Simulation summary

According to rev-vdW-DF2, the band of the Si-O stretch of OH bonded to Si (mixed with the motion of the slab's own bonds; the lower in wavenumber of 2 such; one mode per cell) at the reacting site before the step Hf-O-H* + SiMe3(NMe2) → Hf-O-SiMe3* + HNMe2 (earlier: HfCl4 binds at O-H and loses Cl as HCl, then H2O replaces the grafted group's Cl with OH, releasing HCl (three times)) on alpha-cristobalite SiO2 (101) surface carrying 4.9 × 10¹⁴ single silanols/cm² (A_cell = 1.6 nm²) (remark: such values missed their lab check in r2SCAN+rVV10) has a harmonic wavenumber of 880 cm⁻¹.